B3LYP-D4/C-PCM run on INT2 for In–P cleavage by HF in the InP cluster model In(OH)2(H2O)-PH2 in aqueous solution, 2 further explicit waters, etchant at 1 mol/L, a path on which the metal first binds the new group; at this point: with the bond whole and a new group other than water on the metal finished: In-P distance (bond to the leaving group) = 2.788 Å, In-F distance (new bond) = 2.089 Å, angle between the new bond and the bond to the leaving group = 177 degrees
B3LYP-D4/C-PCM run on TS1 of the acid hydrolysis, with H3O⁺ in aqueous solution, of the In-P bond linking In(OH)2(H2O) and PH2 in an InP cluster model, 3 further explicit waters, etchant at 1 mol/L, hydrolysis; at this point: 3 H transfers finished: In-P distance (bond to the leaving group) = 2.523 Å, magnitude of the imaginary frequency = 1142 cm-1